| formula | space group | theory | remark | Poisson's ratio (Voigt–Reuss–Hill average) | longitudinal wave speed cL in a polycrystal [km/s] | transverse elastic wave velocity in the polycrystal [km/s] | Debye temperature from elastic constants [K] |
|---|---|---|---|---|---|---|---|
| MnRb2I6 | Fm-3m | PBEsol | - | 0.349 | 2.001 | 0.963 | 96.31 |
| MnFeBaP2 | I-4m2 | r2SCAN | doubtful | 0.234 | 4.618 | 2.721 | 328.9 |